DFT results

## Au6 Hf1 In1 (space group C2/m), neutral Au-on-In antisite, 32-atom host supercell
DFT-PBEsol results
average DOS within approximately ±0.4 eV of the Fermi level: 0.302 states/eV per atom

## Co3 Ni3 Pd1 Pt1 (space group Fmmm)
DFT-r2SCAN results
average DOS within approximately ±0.4 eV of the Fermi level: 0.880 states/eV per atom
degree of spin polarisation around EF: -70.01 %
largest local spin magnetic moment μ_spin: 2.095 μB
energy of mixing ΔE_mix (reference states: Co3Pt2Ni3 and Co3Pd2Ni3, both in space group Pmmm): -0.806 meV atom⁻¹

## Hf3 N8 Ti1 Zr4 (space group Cm), neutral N self-interstitial, 48-atom host supercell
DFT-r2SCAN results
average DOS within approximately ±0.4 eV of the Fermi level: 0.308 states/eV per atom

## cubic Laves phase YbIr2
optB88-vdW results
average DOS within approximately ±0.4 eV of the Fermi level: 0.885 states/eV per atom

## CaAl2Si2 (space group P63/mmc), neutral Si vacancy, 30-atom cell
r2SCAN+rVV10 results
average DOS within approximately ±0.4 eV of the Fermi level: 0.223 states/eV per atom

## Au1 Co2 Si4 (space group R-3m)
AM05 results
average DOS within approximately ±0.4 eV of the Fermi level: 0.396 states/eV per atom

## Ta5 W3 (space group P4/mmm)
DFT-PBEsol results
average DOS within approximately ±0.4 eV of the Fermi level: 0.887 states/eV per atom

## YCo2Si2 (space group I4/mmm)
DFT-HSE06 results
average DOS within approximately ±0.4 eV of the Fermi level: 0.238 states/eV per atom

## Co1 Zr2 (space group I4/mcm), Sc on the Zr site, 1/16 substitution
DFT-HSE06 results
average DOS within approximately ±0.4 eV of the Fermi level: 0.721 states/eV per atom

## NbRu3Si2 (space group P4/mmm), neutral Nb-on-Ru antisite (13-fold site), 24-atom cell
DFT-r2SCAN results
average DOS within approximately ±0.4 eV of the Fermi level: 0.454 states/eV per atom

## Cu2 Hg1 S1 Sn1 Te3 (space group Cm), In on the Hg site, 1/4 substitution
DFT-PBEsol results
average DOS within approximately ±0.4 eV of the Fermi level: 0.216 states/eV per atom

## Ta4NbMo2C7 (space group Cm), neutral C vacancy (next to 1 Mo, 2 Nb and 3 Ta), 42-atom cell
rev-vdW-DF2 results
average DOS within approximately ±0.4 eV of the Fermi level: 0.400 states/eV per atom

## As1 Ga6 N5 (space group Cm), neutral vacant N site (site 4 of 5), 24-atom host supercell
DFT-HSE06 results
average DOS within approximately ±0.4 eV of the Fermi level: 0.146 states/eV per atom

## ordered LaSi0.5Ge0.5 (space group P21/m)
DFT (LDA) results
average DOS within approximately ±0.4 eV of the Fermi level: 0.832 states/eV per atom

## La2 Po1 Te1 (space group P4/mmm)
BEEF-vdW results
average DOS within approximately ±0.4 eV of the Fermi level: 0.995 states/eV per atom
energy of mixing ΔE_mix (reference states: LaPo and LaTe, both in space group Fm-3m): 8.277 meV atom⁻¹

## Au1 Ca1 In2 (space group Cmcm)
MS0 results
average DOS within approximately ±0.4 eV of the Fermi level: 0.301 states/eV per atom